Formula & Space group & Case & Theory & Longitudinal modulus, as AMSET was given it [GPa] \\
\hline
AgTe$_{4}$ & C2, No. 5 & temperature: 600, bands: hse06, carriers: electrons, doping: 19 & strained cells' stresses (r2SCAN+rVV10) & 49 \\
ordered Ge$_{1.5}$Si$_{0.5}$Te$_{3}$ & R3, No. 146 & temperature: 600, bands: hse06, carriers: electrons, doping: 19 & strained cells' stresses (r2SCAN+rVV10) & 31 \\
AgScS2 & R-3m & temperature: 600, bands: hse06, carriers: holes, doping: 19 & strained cells' stresses (r2SCAN) & 96 \\
K$_{4}$Sn$_{2}$Sb$_{2}$BrCl & R3m, No. 160 & temperature: 600, bands: hse06, carriers: electrons, doping: 19 & strained cells' stresses (r2SCAN+rVV10) & 42 \\
ordered In$_{0.5}$Ga$_{0.5}$Te & R3m, No. 160 & temperature: 600, bands: hse06, carriers: electrons, doping: 19 & strained cells' stresses (r2SCAN+rVV10) & 44 \\
ordered SnTe$_{0.5}$Se$_{0.5}$ & Pmc2$_{1}$, No. 26 & temperature: 900, bands: hse06, carriers: electrons, doping: 19 & strained cells' stresses (r2SCAN+rVV10) & 52 \\
Se$_{8}$S & C2, No. 5 & - & strained cells' stresses (r2SCAN+rVV10) & 35 \\
half-Heusler LuNiBi & F$\bar{4}$3m, No. 216 & temperature: 300, bands: hse06, carriers: holes, doping: 19 & strained cells' stresses (r2SCAN) & 171 \\